DFT results

Calculations on ZrPdAl in Amm2 with r²SCAN yield a bulk modulus of 144 GPa. Calculations on Cu2VO3(PO4) in Cc with r2SCAN+U+rVV10 yield a bulk modulus of 66 GPa. With r2SCAN+rVV10, we obtain for Hg2GeSe4 in I-4 a bulk modulus of 39 GPa. Calculations on KIn₂Sb₂ in No. 194 with r2SCAN+rVV10 yield a bulk modulus of 29 GPa. Calculations on Y3ZnC3 in Pmma with r2SCAN+rVV10 yield a bulk modulus of 84 GPa. With r²SCAN, we obtain for Ca3GaO in Pm-3m a bulk modulus of 56 GPa. Calculations on ZnBe3Te4 in P-43m with r2SCAN+rVV10 yield a bulk modulus of 59 GPa. Calculations on Na₂SiO₃ (sodium metasilicate) in No. 36 with r2SCAN+rVV10 yield a bulk modulus of 71 GPa. Calculations on Y3AlO6 in Cmc21 with r²SCAN yield a bulk modulus of 152 GPa. Calculations on Sr₉Sn₃N₂ in No. 164 with r²SCAN yield a bulk modulus of 35 GPa. With r2SCAN+rVV10, we obtain for ordered CdSe₀.₂₅S₀.₇₅ in No. 31 a bulk modulus of 61 GPa. Calculations on Hf₁₅CdSi₁₆ in No. 8 with r²SCAN yield a bulk modulus of 152 GPa. Calculations on σ-Nb₂Al with r2SCAN+rVV10 yield a bulk modulus of 170 GPa. With r²SCAN, we obtain for La3SnO6 in R-3 a bulk modulus of 116 GPa. With r²SCAN, we obtain for Sc4Mg3Fe in P4/mmm a bulk modulus of 53 GPa. With r²SCAN, we obtain for Au₂GaTe₃ in No. 9 a bulk modulus of 56 GPa. With r²SCAN, we obtain for Ga₂V₄O₉ in No. 165 a bulk modulus of 227 GPa. With GGA-PBEsol, we obtain for ScHfN2 in R-3m a bulk modulus of 246 GPa. Calculations on SnSb4Se4 in P-3m1 with r2SCAN+rVV10 yield a bulk modulus of 36 GPa. With r2SCAN+D4, we obtain for GaSiTe in No. 166 a bulk modulus of 33 GPa. With r2SCAN+rVV10, we obtain for LiIn₅O₈ in No. 216 a bulk modulus of 135 GPa. Calculations on MnZn₅ in No. 189 with r²SCAN yield a bulk modulus of 95 GPa. Calculations on ZrGe₂O₆ in No. 60 with LDA yield a bulk modulus of 238 GPa. Calculations on Sc₆Pt₅Ag in No. 71 with r²SCAN yield a bulk modulus of 139 GPa. With r²SCAN, we obtain for Lu₇Pd₂Te₂ in No. 44 a bulk modulus of 70 GPa. Calculations on Hf4BN2 in R-3m with r²SCAN yield a bulk modulus of 210 GPa. Calculations on Ca4Zr3IrV8O32 in C2 with r²SCAN yield a bulk modulus of 134 GPa. With r²SCAN, we obtain for Ta₄ZnB in No. 124 a bulk modulus of 215 GPa. With r2SCAN+rVV10, we obtain for PbGe₃S₄ in No. 6 a bulk modulus of 33 GPa. With r²SCAN, we obtain for Er₃CuAu₂Al₃ in No. 189 a bulk modulus of 103 GPa. Calculations on Sc₇Al₈TiF₄₈ in No. 148 with r²SCAN yield a bulk modulus of 22 GPa. Calculations on Ta2Pt3S8 in Pbam with r²SCAN yield a bulk modulus of 34 GPa.